DFT-r2SCAN predicts that NiRhPt2 in Cmmm has a unscreened plasma energy of free electrons of 7.43 eV, a least unscreened plasma energy over polarisations of 6.85 eV, a plasmonic quality −ε1/ε2 at 633 nm of 0.93, a sunlight absorbed by an opaque piece of 22 %, a daylight through a 10 nm film of 16 % and a width of hyperbolic range of 0.00 eV.

DFT-r2SCAN predicts that tetragonal Ga3RhCo2 in #123 has an electrons per atom (filled shells, Ga 4p) of 2.3 and a band centre from the Fermi level (filled shells, Ga 4p) of -4.70 eV.

DFT-r2SCAN predicts that tetragonal RhNi3Y2Ge4 in #115 has a field gradient Vzz (Y) of 1.58 ×10²¹ V/m², a field gradient's asymmetry (Y) of 0.53, a field gradient Vzz (Rh) of -2.94 ×10²¹ V/m² and a field gradient's asymmetry (Rh) of 0.00.

DFT-r2SCAN gives monoclinic sodium metathioantimonite in #15 a mean Bader basin volume (Na) of 9.7 Å³, a mean Bader basin volume (Sb) of 23.6 Å³ and a mean Bader basin volume (S) of 32.1 Å³.

DFT-r2SCAN predicts that orthorhombic RaK4H6 in #63 has an electron mass (along b) of 0.41 m_e, an electron mass (along a) of 0.60 m_e and an electron mass (along c) of 1.3 m_e.

r²SCAN+U gives orthorhombic Mn3LiF7 in #63 an electron density of states mass of 0.56 m_e, an effective density of conduction states at 300 K of 1.1e+19 per cm³, a distance to the next conduction band of its spin of 1.10 eV, a hole mass of 11 m_e, a hole density of states mass of 9.6 m_e and an effective density of valence states at 300 K of 7.4e+20 per cm³.

DFT-r2SCAN gives SrMg2MnSe4 in Cmcm (remark: elastically unstable) an elastic constant (C44) of -3.5 GPa, an elastic constant (C55) of 30.0 GPa and an elastic constant (C66) of 31.3 GPa.

DFT-r2SCAN predicts that cubic Sn2Ca6ON in #225 has a mean Bader basin volume (Ca) of 14.4 Å³, a mean Bader basin volume (Sn) of 52.5 Å³, a mean Bader basin volume (O) of 17.0 Å³ and a mean Bader basin volume (N) of 19.3 Å³.